Computed values

- orthorhombic Mn2BaSe3 (space group Cmcm, no. 63): r2SCAN+rVV10 average electron effective mass 0.82 m_e
- monoclinic C2H5BrN6PbS (space group P21/c, no. 14): r2SCAN+rVV10 average electron effective mass 2.70 m_e
- triclinic C12H19Cl3N2O (space group P1, no. 1): r2SCAN+rVV10 average electron effective mass 14.00 m_e
- cubic LaRaLiTeO6 (space group F-43m, no. 216): r2SCAN average electron effective mass 39.00 m_e
- rhombohedral AuZnF6 (space group R-3, no. 148): r2SCAN average electron effective mass 4.10 m_e
- tetragonal SnMgAg2Se4 (space group I-4, no. 82): r2SCAN+rVV10 average electron effective mass 0.13 m_e
- triclinic Ti8Zn2CaO19 (space group P1, no. 1): r2SCAN average electron effective mass 14.00 m_e
- trigonal SnInTmBr6 (space group P312, no. 149): r2SCAN+rVV10 average electron effective mass 1.20 m_e
- orthorhombic TaCaNaO4 (space group Cmcm, no. 63): r2SCAN average electron effective mass 0.55 m_e
- NaBrO2 (space group P21/c): r2SCAN average electron effective mass 1.60 m_e
- monoclinic PtSeO3 (space group P21/m, no. 11): r2SCAN+rVV10 average electron effective mass 1.90 m_e
- monoclinic Al(OH)2Cl·2H2O (space group C2/c, no. 15): r2SCAN+rVV10 average electron effective mass 0.49 m_e
- monoclinic In2Zn3F8 (space group C2/m, no. 12): r2SCAN+rVV10 average electron effective mass 0.76 m_e
- tetragonal InZn2NaTe4 (space group I-42m, no. 121): r2SCAN+rVV10 average electron effective mass 0.16 m_e
- monoclinic Ta2O9S2 (space group P21/c, no. 14): r2SCAN average electron effective mass 5.30 m_e
- orthorhombic Pt2PdCoO6 (space group Cmmm, no. 65): r2SCAN+U average electron effective mass 2.40 m_e
- rhombohedral UY3Li3Se8 (space group R-3m, no. 166): r2SCAN+rVV10 average electron effective mass 8.60 m_e
- BaAsO3 (space group P1): r2SCAN average electron effective mass 1.40 m_e
- monoclinic Ta2Zn2O7 (space group C2/c, no. 15): r2SCAN average electron effective mass 1.90 m_e
- trigonal CdTbTlCl6 (space group P-31c, no. 163): r2SCAN+rVV10 average electron effective mass 0.79 m_e
- orthorhombic Mn2Sr2O4Te (space group Pnma, no. 62): r2SCAN average electron effective mass 2.50 m_e
- Rb2SOF4 (space group Cmcm): r2SCAN average electron effective mass 3.00 m_e
- monoclinic PdGeSe3 (space group C2/m, no. 12): r2SCAN+rVV10 average electron effective mass 0.39 m_e
- orthorhombic UOCl2 (space group Pbam, no. 55): r2SCAN+U average electron effective mass 35.00 m_e